{"formula": "a shorted capacitor of polar (Pca21) Hf0.5Zr0.5O2 (001) between Mo(110) electrodes", "case": "8 cation planes thick, ordered alloy, bcc Mo strained to fit the film, abrupt single-domain model, polarization counted from cubic fluorite, with 1/6 O removed for each outermost cation at its top interface, at the bottom electrode", "xc": "r2SCAN+rVV10", "remark": "this method missed its lab check; includes any change in the interface's bonding", "switching-induced shift of the electron injection barrier (P away from minus toward the electrode) [eV]": 0.07, "effective screening length [Å]": 0.006}
{"formula": "a shorted capacitor of polar (Pca21) Hf0.5Zr0.5O2 (001) between W(110) electrodes", "case": "8 cation planes thick, ordered alloy, bcc W strained to fit the film, abrupt single-domain model, polarization counted from cubic fluorite, with Ta in place of the metal of the electrode's first plane at its top interface, at the bottom electrode", "xc": "PBEsol with a finer k-mesh on r2SCAN+rVV10 geometries", "remark": "the same calculation in r2SCAN+rVV10 missed its lab check; includes any change in the interface's bonding", "switching-induced shift of the electron injection barrier (P away from minus toward the electrode) [eV]": -0.48}